Computed values

Formula & Symmetry & Method & NN Mn–Se separation [angstrom] & NN Pu–Se separation [angstrom] & NN Rb–Se separation [angstrom] \\
\hline
Pu$_2$MnRbSe$_4$ & Cmcm, #63 & r2SCAN+rVV10 & 2.48 & 2.91 & 3.36 \\